DFT (r2SCAN) run on Sc2TcNi (113) in P4/mmm, #123 finished: electron work function = 3.2 eV
DFT (r2SCAN) run on Cr3Si4 (110) in I4/mmm, #139, spin polarisation off finished: electron work function = 4.5 eV
DFT (r2SCAN) run on Re4Os4Ge13 in C2/c, (21-3) surface finished: electron work function = 4.7 eV
DFT (r2SCAN) run on ScGa2Ge (111) in P4/mmm, #123 finished: electron work function = 4.1 eV